Calculated properties

[optB86b-vdW] AlIrFeMn [R3m], iron-site platinum (Pt_{Fe}), 1 out of 8 (remark: doubtful): density of states N(E) averaged over approximately E_F ± 0.4 eV = 0.683 states/eV per atom, electron spin polarization in an energy window around E_F = 4.01 %, cell spin magnetic moment = 0.159 μ_B, largest single-site spin moment (m_max) = 2.930 μ_B
[r2SCAN+D3(BJ)-ATM] InAu₁₂Mg₃ [P4/mmm], gold-site lithium (Li_{Au}) (site 4 of 5), 1 out of 24: density of states N(E) averaged over approximately E_F ± 0.4 eV = 0.299 states/eV per atom
[PBEsol] Hf2Rh [Fd-3m], Sc substituting for Hf (6-fold site), 1 in 16: density of states N(E) averaged over approximately E_F ± 0.4 eV = 0.932 states/eV per atom
[r2SCAN] Cu7Zn2 [P-62m], neutral Cu vacancy (12-fold site), 27-atom cell: density of states N(E) averaged over approximately E_F ± 0.4 eV = 0.279 states/eV per atom